At the PBEsol on HSE06 geometries level, a Pd_Ti center in rutile titanium dioxide [P4_2/mnm] (charge -2, spin 1, about D2h symmetry, nucleus: Ti with 6 O at 1.86 to 2.01 Å, 2.93 Å from the atom with the most spin, mean of 2 alike) (remark: hardly checked against measurements for such a metal; the orbital term is left out, and may be large) shows a dipolar hyperfine constant T for ⁴⁷Ti (A∥ = a_iso + 2T) of 0.17 MHz.